DFT results

Formula  Symmetry  System  experiment  Theory  Remark  Result
Sc2Ru3Al  Cmmm  (100) surface, 8.7 Å film  -  rev-vdW-DF2  -  workfunction 4.48 eV
TiSiSb  P4/nmm  (100) surface, 9.0 Å film  -  r²SCAN+D3(BJ)-ATM  -  workfunction 4.35 eV
SnPd5(100) surface  No. 65  film thickness 8.0 Å  -  r2SCAN  -  mean nearest-neighbour distance 2.718 Å; distance between the top and bottom atomic planes of the slab 6.038 Å; minimum nearest-neighbour distance 2.680 Å
Au3Ni(110) surface  No. 123  film thickness 4.1 Å  -  EAM (force field)  -  surface energy 1.16 J m⁻²
GeTe2  C2/c  (001) surface, 20.1 Å film  GeTe2 (phase not stated): optical gap 0.84 eV (film, annealed at 80 °C, partly crystallised, Tauc plot)  HSE06  -  calculated bandgap 0.82 eV
Ga4Ag3PdSr2  No. 115  -  -  r2SCAN  -  atomic volume 21.4 Å³/atom
Mo3S2Se4  -  As substituting for S (site 2 of 2) in a sheet, 25% As  -  HSE06  doubtful  workfunction 5.55 eV
Al2Cu2Co(110) surface  No. 107  film thickness 8.4 Å  -  r2SCAN  -  total magnetic moment per atom 0.26 μB per atom
Al4Ni3Rh  No. 123  Ni-site Cu (site 1 of 2), 1/12 substitution  -  r²SCAN+rVV10  -  substitutional energy 0.82 eV
HfZrS2Te2  -  neutral Te vacancy in a sheet, 36-atom cell  -  HSE06  doubtful  E_vac − E_CBM 4.82 eV
InBP2  P3m1  (11-20) surface, 9.0 Å film  -  r2SCAN  -  calculated minimum direct band gap 0.978 eV
double perovskite NiMoBa2O6  -  neutral Li interstitial defect, simulation box of 40 atoms  -  PBEsol  not the ground state  total spin moment per cell 7 μ_B; maximum site-projected spin moment 1.452 μ_B